Calculated properties

CaZnW₂O₈ (P2, #3) by DFT (PBEsol) → ρ 6.971 g/cm3, average distance from each atom to its closest neighbor 1.893 Å, cell length a 4.907 Å, b-axis length 5.837 Å, unit-cell parameter c 5.000 Å, β (conventional cell) 91.03 °
TiW₂B₆ (R3̄m, #166) by DFT (PBE) → ρ 10.13 g/cm3, average distance from each atom to its closest neighbor 1.947 Å, cell length a 5.266 Å, unit-cell parameter c 9.831 Å, average nearest-neighbor distance at the 12-coordinate W site 2.400 Å
Sn₆S (P3̄1c, #163) by rev-vdW-DF2 → ρ 6.723 g/cm3, average distance from each atom to its closest neighbor 2.867 Å, cell length a 6.292 Å, unit-cell parameter c 10.73 Å, average nearest-neighbor distance at the 6-coordinate S site 2.867 Å
copper (Cu) by DFT (PBEsol) → ρ 9.306 g/cm3, average distance from each atom to its closest neighbor 2.522 Å, cell length a 3.566 Å, closest interatomic contact involving copper 2.522 Å [experimental value: density 8.92 g/cm³ (cubic, 293 K), a = 3.61 Å (fcc, 298 K)]
Sc₂InGaSe₆ (P6̄m2, #187) by DFT (PBEsol) → ρ 4.927 g/cm3, average distance from each atom to its closest neighbor 2.618 Å, cell length a 4.276 Å, unit-cell parameter c 15.93 Å, average first-shell bond length around the Se site 2.648 Å
calcite-type FeBO3 (R-3c) by DFT (PBEsol) (remark: not the ground state) → ρ 4.253 g/cm3, average distance from each atom to its closest neighbor 1.511 Å, cell length a 4.639 Å, unit-cell parameter c 14.41 Å, average nearest-neighbor distance at the 6-coordinate Fe site 2.029 Å [experimental value: density 4.28 g/cm³ (trigonal, 298 K, X-ray density), a = 4.626, c = 14.496 Å (calcite structure)]
strontium magnesium molybdate (Sr₂MgMoO₆) (Fm3̄m, #225) by DFT (PBEsol) → ρ 5.323 g/cm3, average distance from each atom to its closest neighbor 2.094 Å, cell length a 7.876 Å, average nearest-neighbor distance at the 6-coordinate Mg site 2.032 Å
ReSTe (P63mc) by PBE+D3(BJ) → ρ 9.652 g/cm3, average distance from each atom to its closest neighbor 2.500 Å, cell length a 3.236 Å, unit-cell parameter c 13.12 Å, average nearest-neighbor distance at the 6-coordinate Re site 2.571 Å
SbGaPAs (P3m1, #156) by DFT (PBEsol) → ρ 4.627 g/cm3, average distance from each atom to its closest neighbor 2.487 Å, cell length a 3.852 Å, unit-cell parameter c 8.306 Å, average nearest-neighbor distance at the 4-coordinate Sb site 2.897 Å
In₄Ga₂Sb₃As₃ (Cm, #8) by DFT (PBE) → ρ 5.332 g/cm3, average distance from each atom to its closest neighbor 2.667 Å, cell length a 19.35 Å, b-axis length 4.427 Å, unit-cell parameter c 8.881 Å, β (conventional cell) 103.3 °
Cd₂STe (P4/mmm, #123) by DFT (PBEsol) → ρ 6.748 g/cm3, average distance from each atom to its closest neighbor 2.868 Å, cell length a 4.056 Å, unit-cell parameter c 5.750 Å, average nearest-neighbor distance at the 6-coordinate Cd site 2.871 Å
Co₂Pt₃Si₁₀ (I4/mmm, #139) by DFT (r2SCAN) → ρ 7.546 g/cm3, average distance from each atom to its closest neighbor 2.373 Å, cell length a 3.853 Å, unit-cell parameter c 29.17 Å, average nearest-neighbor distance at the 8-coordinate Pt site 2.484 Å
In2SeS (P3m1) by PBE+D3(BJ) → ρ 5.099 g/cm3, average distance from each atom to its closest neighbor 2.598 Å, cell length a 3.959 Å, unit-cell parameter c 32.68 Å, average nearest-neighbor distance at the 4-coordinate In site 2.647 Å
TaNb3 (Fm-3m), +2% biaxial strain in the (001) plane by DFT (PBEsol) → ρ 10.69 g/cm3, average distance from each atom to its closest neighbor 2.852 Å, min. Nb–1NN distance 2.852 Å, maximum first-shell Nb–neighbour separation r_max 2.852 Å, (001) out-of-plane strain -2.134 %
Ga₂B₃N₄As (R3m, #160) by PBE+D3(BJ) → ρ 5.314 g/cm3, average distance from each atom to its closest neighbor 1.717 Å, cell length a 2.719 Å, unit-cell parameter c 44.34 Å, average first-shell bond length around the As site 2.448 Å
Sc7GaN8 (P-6m2) by DFT (PBEsol) → ρ 3.982 g/cm3, average distance from each atom to its closest neighbor 2.118 Å, cell length a 3.668 Å, unit-cell parameter c 17.77 Å, average nearest-neighbor distance at the 4-coordinate Sc site 2.141 Å
Ga₄PAsSb₂ (R3m, #160) by DFT (PBE) → ρ 5.002 g/cm3, average distance from each atom to its closest neighbor 2.515 Å, cell length a 4.193 Å, unit-cell parameter c 41.10 Å, average nearest-neighbor distance at the 4-coordinate Ga site 2.570 Å
WReS₃Te (P3m1, #156) by PBE+D3(BJ) → ρ 8.585 g/cm3, average distance from each atom to its closest neighbor 2.455 Å, cell length a 3.293 Å, unit-cell parameter c 12.23 Å, average nearest-neighbor distance at the 6-coordinate W site 2.567 Å
In4TeSeS2 (P3m1) by PBE+D3(BJ) (remark: doubtful) → ρ 5.173 g/cm3
Ba₂ZrNbO₆ (P4/mmm, #123) by DFT (PBEsol) → ρ 6.550 g/cm3, average distance from each atom to its closest neighbor 2.218 Å, cell length a 4.125 Å, unit-cell parameter c 8.267 Å, average nearest-neighbor distance at the 6-coordinate Nb site 2.047 Å
cubic perovskite strontium hafnate by DFT (PBEsol) → ρ 7.536 g/cm3, average distance from each atom to its closest neighbor 2.223 Å, cell length a 4.106 Å, closest interatomic contact involving hafnium 2.053 Å [experimental value: a = 4.08 Å (E2_1 (perovskite type), listed as cubic, diffraction); SrHfO3 (orthorhombic perovskite, Pnma): density 7.6 g/cm³]
Ge₅C₃ (P4̄3m, #215), -1% [001] uniaxial strain by DFT (PBE) → ρ 5.601 g/cm3, average distance from each atom to its closest neighbor 2.103 Å, min. Ge–1NN distance 2.075 Å, maximum first-shell Ge–neighbour separation r_max 2.288 Å, ⟨ε_⊥⟩ 0.276 %
W2MoV3Si3 (I4mm) by DFT (r2SCAN) → ρ 9.318 g/cm3, average distance from each atom to its closest neighbor 2.609 Å, cell length a 3.170 Å, unit-cell parameter c 24.86 Å, average nearest-neighbor distance at the 10-coordinate V site 2.694 Å
TiZrO₄ (P2₁, #4) by DFT (PBE) → ρ 5.126 g/cm3, average distance from each atom to its closest neighbor 1.989 Å, cell length a 5.028 Å, b-axis length 5.087 Å, unit-cell parameter c 5.215 Å, β (conventional cell) 99.41 ° [experimental value: TiZrO4 (orthorhombic, Pbcn): density 5.15 g/cm³ (theoretical density from unit cell)]